{"formula": "Bi2RuO6", "sg": "C2/m", "xc": "r²SCAN", "bulk-to-shear modulus ratio": 2.17, "longitudinal acoustic velocity [km s⁻¹]": 4.64, "transverse acoustic velocity [km s⁻¹]": 2.48, "mean acoustic wave velocity [km s⁻¹]": 2.77, "Debye characteristic temperature [K]": 349, "glass limit of κ_lat [W/(m·K)]": 0.96}
{"formula": "NpOsSi", "sg": "Pnma", "xc": "r²SCAN", "Bader volume averaged over Np sites [Å^3]": 19.1, "Bader volume averaged over Os sites [Å^3]": 21.0, "Bader volume averaged over Si sites [Å^3]": 13.4}
{"formula": "Nb5Se4", "sg": "I4/m", "xc": "r²SCAN", "imaginary part of the interband dielectric function at 3 eV": 13, "imaginary part of the interband dielectric function at 5 eV": 9.0}
{"formula": "NaNbAs2O7", "sg": "P1", "xc": "r2SCAN shifted to the HSE06 gap", "direct-transition absorption onset at α = 1 × 10⁴ cm⁻¹ [eV]": 4.50, "computed absorption onset relative to the band gap [eV]": 0.12, "direct-transition absorption onset at α = 10 × 10⁴ cm⁻¹ [eV]": 4.52, "589 nm absorption coefficient due to k-conserving transitions [per μm]": 0.00, "photovoltaic efficiency limit of a 0.5 μm film from direct optical transitions [%]": 0.0}
{"formula": "HfTiCSb", "sg": "P-3m1", "xc": "r²SCAN", "intensity reflection coefficient at 450 nm [%]": 42, "intensity reflection coefficient at 550 nm [%]": 54, "intensity reflection coefficient at 633 nm [%]": 55, "intensity reflection coefficient at 650 nm [%]": 56}
{"formula": "RbBaUO4", "sg": "I4mm", "xc": "r2SCAN+U", "U spin moment magnitude (with SOC) [μB]": 0.81}
{"formula": "NH4BC4N4", "sg": "I41/a", "xc": "r2SCAN+rVV10", "ΔE_hull [meV atom⁻¹]": 377, "cohesive energy [eV per atom]": 5.02, "volumetric mass density [g/cm^3]": 1.27, "expt.": "density 1.177 g/cm³ (tetragonal, calculated from X-ray cell)"}
{"formula": "Bi3In5S12", "sg": "Ia-3d", "xc": "r2SCAN+rVV10", "abs(CQ) for S [MHz]": 7.95, "highest NQR transition frequency for S [MHz]": 4.06}
{"formula": "Sc6SiBi2", "sg": "P-62m", "xc": "r²SCAN", "EFG Vzz (Si) [×10²¹ V/m²]": -2.70, "(Vxx − Vyy)/Vzz at the Si site": 0.00, "EFG Vzz (Bi) [×10²¹ V/m²]": 2.28, "(Vxx − Vyy)/Vzz at the Bi site": 0.00, "abs(CQ) for Bi [MHz]": 23.3, "highest NQR transition frequency for Bi [MHz]": 3.88}
{"formula": "w-BAs", "xc": "r²SCAN", "mean Bader charge on boron atoms [e]": 0.20, "mean Bader charge on arsenic atoms [e]": -0.20}
{"formula": "Hf4InC2Te", "sg": "P-6m2", "xc": "r²SCAN", "hafnium 5d occupation number per atom": 3.0, "indium 5s occupation number per atom": 1.2, "occupied In 5s band center relative to the Fermi level [eV]": -5.45, "indium 5p occupation number per atom": 2.2, "occupied In 5p band center relative to the Fermi level [eV]": -2.47, "carbon 2p occupation number per atom": 3.3}
{"formula": "C14H14O2S", "sg": "Pc", "xc": "r2SCAN+rVV10", "density of states effective mass for electrons [m_0]": 12, "effective DOS Nc (T = 300 K) [cm^-3]": 1e+21, "splitting between the lowest and second-lowest conduction bands [eV]": 0.00, "hole mass [m_0]": 5.1, "density-of-states mass md* for holes [m_0]": 3.9, "effective density of states for holes at T = 300 K [cm^-3]": 1.9e+20}
{"formula": "MgMn2Pt3", "sg": "P4/mmm", "xc": "r²SCAN", "magnetic moment per atom [μB/atom]": 0.00}
{"formula": "CsAu2AsS4", "sg": "I222", "xc": "r2SCAN+rVV10", "hole effective mass along the b axis [m_0]": 0.57, "hole effective mass along c [m_0]": 0.67, "hole effective mass along the a axis [m_0]": 2.0}
{"formula": "Na2TcF6", "sg": "P-3m1", "xc": "r²SCAN", "conduction-band effective mass [m_0]": 19.00}
{"formula": "InBF4", "sg": "Pmn21", "xc": "r2SCAN shifted to the HSE06 gap", "n (E ∥ a, λ = 589 nm)": 1.61, "refractive index for 589 nm light polarised parallel to the b-axis": 1.60, "RI at 589 nm (along c)": 1.59}
{"formula": "In5Ga2Sn2", "sg": "C2/m", "xc": "r²SCAN", "C44 [GPa]": 5.8, "C55 [GPa]": 13.5, "C66 [GPa]": 12.8, "C15 [GPa]": -6.6, "C25 [GPa]": -8.6, "C35 [GPa]": -2.0}
{"formula": "Ca2Pt2Sn3", "sg": "C2/m", "xc": "r²SCAN", "volume per atom [Å3/atom]": 23.1}
{"formula": "Ca2CrZrO6", "sg": "P21/c", "xc": "r2SCAN+U", "closest Cr–O contact distance [Å]": 1.90, "closest Zr–O contact distance [Å]": 2.06, "closest Ca–O contact distance [Å]": 2.35}
{"formula": "CaMn7O12", "sg": "Im-3", "xc": "r2SCAN+U", "imaginary part of the interband dielectric function at 0.5 eV": 7.8, "imaginary part of the interband dielectric function at 0.75 eV": 9.3, "imaginary part of the interband dielectric function at 1 eV": 7.9, "imaginary part of the interband dielectric function at 1.25 eV": 4.5, "imaginary part of the interband dielectric function at 1.5 eV": 2.7, "imaginary part of the interband dielectric function at 2 eV": 2.4}
{"formula": "C18H24N2O4Pd", "sg": "P-1", "xc": "r2SCAN+rVV10 shifted to the HSE06 gap", "n(589 nm) at 33° from the b axis": 1.63, "refractive index for 589 nm light polarised at an angle of 48° to the a-axis": 1.81, "principal index of refraction at λ = 589 nm with vibration direction 34° from c": 1.82}
{"formula": "Sc3Ag2Zn", "sg": "P-3m1", "xc": "r²SCAN", "DOS at the Fermi level [per eV per atom]": 0.66}
{"formula": "ScFe2P2", "sg": "I4/mmm", "xc": "r²SCAN", "volume per atom [Å3/atom]": 12.6}
{"formula": "NiMnI4", "sg": "R-3m", "xc": "r2SCAN+U+rVV10 shifted to the HSE06 gap", "computed absorption onset relative to the band gap [eV]": 0.39, "direct-transition absorption onset at α = 10 × 10⁴ cm⁻¹ [eV]": 3.03, "589 nm absorption coefficient due to k-conserving transitions [per μm]": 0.00, "photovoltaic efficiency limit of a 0.5 μm film from direct optical transitions [%]": 10.3}